DFT results

SrSnO₃ (Cmcm), (110) surface, slab thickness = 6.1 Å / HSE06 / calculated band gap: 3.46 eV; vs observed: bulk SrSnO3 (Pnma): band gap 3.93 eV
Sr₂MgS₂Br₂ (I4/mmm) / PBEsol / calculated band gap: 2.49 eV
Sr2Cu2BiSb (C2/m) / HSEsol / calculated band gap: 0.32 eV
Cd2Hg3S3Se2 (Imm2), (010) surface, 8.5 Å film / HSE06 / calculated band gap: 1.61 eV